First-principles data

crystal, symmetry, case, theory, remark, result
hexagonal V4SnC2Se, #187, "(11-20) surface, slab thickness = 7.7 Å", HISS, -, D(E) averaged from about 0.2 eV below to about 0.2 eV above EF 0.196 states/eV per atom
ScZr2Co, -, "(100) thin film, ~9 Å thick, indexed on the ordered crystal's axes", DFT (PBEsol), -, D(E) averaged from about 0.2 eV below to about 0.2 eV above EF 1.392 states/eV per atom
Fe5Rh, C2/m, -, r2SCAN meta-GGA, -, D(E) averaged from about 0.2 eV below to about 0.2 eV above EF 0.479 states/eV per atom; spin polarization P close to the Fermi level -48.26 %; largest single-site spin moment (m_max) 2.965 μB
tetragonal ZrTi2Mn, #123, "(110) surface, slab thickness = 6.4 Å", r2SCAN meta-GGA, -, D(E) averaged from about 0.2 eV below to about 0.2 eV above EF 1.177 states/eV per atom
hexagonal Ta2MoN3, #187, "(11-20) surface, slab thickness = 5.8 Å", HISS, -, D(E) averaged from about 0.2 eV below to about 0.2 eV above EF 0.338 states/eV per atom
tetragonal NbMo4, #87, "(100) surface, slab thickness = 3.5 Å", DFT (PBEsol), -, D(E) averaged from about 0.2 eV below to about 0.2 eV above EF 1.076 states/eV per atom
trigonal Ir2Co3Ag, #156, "(11-20) surface, slab thickness = 6.6 Å", HSE06 hybrid DFT, -, D(E) averaged from about 0.2 eV below to about 0.2 eV above EF 0.292 states/eV per atom; spin polarization P close to the Fermi level 2.81 %; largest single-site spin moment (m_max) 2.251 μB
Y3Rh2Sn, -, "(101) thin film, ~10 Å thick, indexed on the ordered crystal's axes", HSE06 hybrid DFT, -, D(E) averaged from about 0.2 eV below to about 0.2 eV above EF 0.421 states/eV per atom
Ti3In, -, "(001) film, about 10 Å thick ({10-10} on the underlying hexagonal axes)", DFT (PBEsol), -, D(E) averaged from about 0.2 eV below to about 0.2 eV above EF 1.131 states/eV per atom
Fe2Ge, -, "(110) thin film, ~11 Å thick, outermost Fe replaced by Co", DFT (PBEsol), -, D(E) averaged from about 0.2 eV below to about 0.2 eV above EF 0.975 states/eV per atom; spin polarization P close to the Fermi level -50.81 %; largest single-site spin moment (m_max) 2.282 μB
tetragonal Hf2MoIn, #123, "(110) surface, slab thickness = 9.7 Å", DFT (PBEsol), -, D(E) averaged from about 0.2 eV below to about 0.2 eV above EF 0.979 states/eV per atom
monoclinic CaMg5Sn6, #12, "(010) surface, slab thickness = 7.2 Å", rev-vdW-DF2, -, D(E) averaged from about 0.2 eV below to about 0.2 eV above EF 0.514 states/eV per atom
tetragonal BaPt2Zn4, #136, "(100) surface, slab thickness = 3.9 Å", DFT-LDA, -, D(E) averaged from about 0.2 eV below to about 0.2 eV above EF 0.254 states/eV per atom
PdAu2Cu2Zn2, -, "(001) thin film, ~12 Å thick, indexed on the ordered crystal's axes", HSE06 hybrid DFT, doubtful, D(E) averaged from about 0.2 eV below to about 0.2 eV above EF 0.240 states/eV per atom
rhombohedral Ta3WC3, #160, "(11-20) surface, slab thickness = 6.1 Å", DFT (PBEsol), -, D(E) averaged from about 0.2 eV below to about 0.2 eV above EF 0.676 states/eV per atom
orthorhombic ordered Ta0.5Nb1.5C, #31, "(100) surface, slab thickness = 9.2 Å", DFT-LDA, -, D(E) averaged from about 0.2 eV below to about 0.2 eV above EF 0.573 states/eV per atom
tetragonal HfTa2Mn3, #123, "(110) surface, slab thickness = 4.3 Å", r2SCAN meta-GGA, -, D(E) averaged from about 0.2 eV below to about 0.2 eV above EF 0.853 states/eV per atom; spin polarization P close to the Fermi level -18.86 %; largest single-site spin moment (m_max) 2.902 μB
tetragonal YSc2ZrSb2, #107, "(100) surface, slab thickness = 4.2 Å", HSE12s, -, D(E) averaged from about 0.2 eV below to about 0.2 eV above EF 1.380 states/eV per atom
orthorhombic NiBiTe, #31, -, rVV10, -, D(E) averaged from about 0.2 eV below to about 0.2 eV above EF 0.613 states/eV per atom
tetragonal Ta3VW4, #123, "(110) surface, slab thickness = 11.2 Å", DFT-LDA, doubtful, D(E) averaged from about 0.2 eV below to about 0.2 eV above EF 0.876 states/eV per atom
tetragonal Pr2NBi, #129, "(100) surface, slab thickness = 4.6 Å", DFT (PBEsol), -, D(E) averaged from about 0.2 eV below to about 0.2 eV above EF 3.495 states/eV per atom; spin polarization P close to the Fermi level 99.96 %
monoclinic VNiGe, #11, "(010) surface, slab thickness = 6.1 Å", DFT-LDA, -, D(E) averaged from about 0.2 eV below to about 0.2 eV above EF 0.978 states/eV per atom
monoclinic YSc2Te4, #12, "(001) surface, slab thickness = 6.4 Å", HSE03, -, D(E) averaged from about 0.2 eV below to about 0.2 eV above EF 0.432 states/eV per atom
monoclinic V5Ru2, #12, "(100) surface, slab thickness = 13.9 Å", DFT (PBEsol), -, D(E) averaged from about 0.2 eV below to about 0.2 eV above EF 0.929 states/eV per atom